Calculated properties

WAlO4 (#12), substitutional bromine on the oxygen site (Br_O) (site 2 of 3), 1 out of 24 by HISS => calculated HOMO-LUMO gap 1.530 eV, net spin magnetization integrated over the cell 1 Bohr magnetons, largest local spin magnetic moment μ_spin 0.229 Bohr magnetons
HInO2 (#198), substitutional cadmium on the indium site (Cd_In), 1 out of 8 by DFT-HSE06 => substitutional energy 3.73 eV
ZrSi2 (#15), substitutional platinum on the silicon site (Pt_Si) (next to 4 Si and 4 Zr), 1 out of 20 by DFT-r2SCAN => DOS near EF (about ±0.4 eV) 0.256 states/eV per atom
UPb2 (Cmmm), (100) surface, 6.7 Å film by DFT-HSE06 => net spin moment 0.65 μB per atom